crystal & case & theory & remark & reaction enthalpy at 298 K [kJ/mol] \\
\hline
ligand redistribution IrCl₃(g) + AlH₃(g) → IrHCl₂(g) + AlH₂Cl(g) & - & PBE0-D3(BJ)//ωB97X-D3(BJ) & not checked against measurements; strong spin-orbit coupling is left out & -184.4 \\
gas-phase reaction CH3C(CH2)NCCH2 → CH3CCH2 + CH2CN & - & r²SCAN+rVV10//PBE0-D3(BJ) & not checked against measurements & 259.1 \\
the gas-phase oxidative addition Ru(PhEt) + SiH2Cl2 → Ru(SiH2Cl)(PhEt)Cl & PhEt: ethylbenzene & r²SCAN-D4//ωB97X-D3(BJ) (ωB97X-V for some structures) & the same calculation in ωB97M-V missed its lab check on transition metals' reaction enthalpies & -230.0 \\
gas-phase reaction Co(tmeda)Cl2 → Co(tmeda)Cl + Cl & tmeda: tetramethylethylenediamine & rev-vdW-DF2//PBE0-D3(BJ) & not checked against measurements & 379.7 \\
gas-phase reaction P(OMe)3 + H2O → P(OH)(OMe)2 + MeOH & - & ωB97M(2)//PBE0-D3(BJ) & not checked against measurements & 8.0 \\
reaction CuCl(g) + SiHCl$_3$(g) → Cu(SiCl$_3$)(g) + HCl(g) & - & CCSD(T)//ωB97X-D3(BJ) & not checked against measurements & 53.1 \\
reaction of IrF$_6$ with HCOOH to form Ir(HCOO)F$_5$ and HF in the gas phase & - & PW6B95-D3(BJ)//ωB97X-D3(BJ) & the same calculation in ωB97M-V missed its lab check on transition metals' reaction enthalpies; strong spin-orbit coupling is left out & 32.4 \\
gas-phase reaction Si(CH3)3(N(CH3)2) → Si(CH3)3(N(CH2)(CH3)) + H & - & ωB97M(2)//PBE0-D3(BJ) & not checked against measurements & 379.1 \\
gas-phase reaction BH2(NHtBu) → BH2(NH2) + Me2C=CH2 & - & r²SCAN-D4//PBE0-D3(BJ) & not checked against measurements & 67.0 \\
the gas-phase reaction Al(CH3CH(CH3)O)Cl2 → AlHCl2 + CH3C(CH3)O & - & optB88-vdW//PBE0-D3(BJ) & not checked against measurements & 164.0 \\
the gas-phase abstraction CoCl2 + H → CoCl + HCl & - & PBE0-D3(BJ)//ωB97X-D3(BJ) & the same calculation in ωB97M-V missed its lab check on transition metals' reaction enthalpies & -22.1 \\
gas-phase protolysis Nb((CH3)3CN)(N(CH3)2)3 + HCl → Nb((CH3)3CN)(N(CH3)2)2Cl + HN(CH3)2 & - & PBE0-D3(BJ)//ωB97X-D3(BJ) & the same calculation in ωB97M-V missed its lab check on transition metals' reaction enthalpies & -101.0 \\
the gas-phase reaction AsH2(iPr) → AsH + C3H8 & - & CCSD(T)//PBE0-D3(BJ) & not checked against measurements & 124.3 \\
the gas-phase insertion MoCl5 + SiF2 → Mo(SiClF2)Cl4 & - & r²SCAN-D4//ωB97X-D3(BJ) & the same calculation in ωB97M-V missed its lab check on transition metals' reaction enthalpies & -189.7 \\
gas-phase oxidative addition MoCp(CO)(NO) + CH4 → MoH(CH3)Cp(CO)(NO) & - & r²SCAN-D4//ωB97X-D3(BJ) (ωB97X-V for some structures) & the same calculation in ωB97M-V missed its lab check on transition metals' reaction enthalpies & -41.6 \\
gas-phase reaction SnH3(SiH3) → SnH2 + SiH4 & - & ωB97M(2)//PBE0-D3(BJ) & not checked against measurements & 100.0 \\